We ran r2SCAN+rVV10 on CoVSe2 (cobalt vanadium selenide) (space group #115) and found that its elastic shear modulus is 21.9 GPa, its elastic modulus is 53.7 GPa, its Poisson's ratio is 0.22, its mass per unit volume is 5.47 g/cm^3, its bulk modulus −V(∂P/∂V) is 27.5 GPa and its universal anisotropy is 2.0.
We ran DFT-r2SCAN on intermetallic FeCo4 (space group #87) and found that its bulk modulus K is 202 GPa.
When intermetallic LaZnIn4 (space group #11) is calculated with DFT-r2SCAN, the real permittivity ε′ at 633 nm is -11 and the imaginary part of the dielectric constant at a wavelength of 633 nm is 23.
When intermetallic Ba8PdPtAg2 (space group #10) is calculated with DFT-r2SCAN, the closest Ba–Pt contact distance is 3.14 Å, the closest Ba–Pd contact distance is 3.17 Å and the closest Ba–Ag contact distance is 3.34 Å.